monoclinic Sr4Sb3AsH4 [Cm]
functional: GGA-PBEsol
K_0: 31 GPa

tetragonal Sc2ZnGeN4 [I-4], biaxially strained by +2.4% in the (110) plane, cell otherwise fixed
functional: HSE
calculated VBM–CBM gap: 3.89 eV

rhombohedral ScHfN2 [R-3m]
functional: vdW-DF-cx
remark: doubtful: it includes the strain energy of another functional's geometry
total-energy difference E − E_P4/mmm: 5.57 meV/atom

rhombohedral SrNiLiGa [R3m]
functional: MACE-MPA-0 (machine-learned potential)
formation energy from the elements: -0.29 eV atom⁻¹

rhombohedral AuCd [R-3m]
functional: GGA-PBEsol
elastic stiffness c33: 189.7 GPa
elastic stiffness c44: 27.24 GPa
VRH Poisson's ratio: 0.418
v_L (polycrystal): 3.218 km/s
transverse elastic wave velocity in the polycrystal: 1.209 km/s
elastic Debye temperature θ_D: 155.4 K

MgScNO [P4/mmm]
functional: r²SCAN
remark: without LO-TO splitting
top zone-centre optical mode: 558 cm^-1

tetragonal vanadium digermanide [I4/mmm]
functional: HSEsol
calculated VBM–CBM gap: 0.00 eV

monoclinic Sr2PbSiCl2 [C2/c]
functional: HSE
Hill-averaged shear modulus G_H: 10.37 GPa
aggregate Young's modulus Y (VRH): 27.24 GPa
maximum zone-centre phonon frequency ω_max of the modelled cell: 323.0 cm^-1
VRH Poisson's ratio: 0.313
v_L (polycrystal): 3.011 km/s
transverse elastic wave velocity in the polycrystal: 1.572 km/s

Cs2K2BeAs2 [R-3m]
functional: LDA+SOC
formation energy from the elements: -0.43 eV atom⁻¹

tetragonal CuGa3P2Se2 [P-4m2]
functional: LAK
remark: doubtful
conduction-band effective mass: 0.24 mₑ

LaPt5P [P4/mmm]
functional: DFT-LDA
formation energy from the elements: -0.67 eV atom⁻¹

trigonal Ta2HfMoP4 [P3m1]
functional: r²SCAN+SOC
formation energy from the elements: -0.98 eV atom⁻¹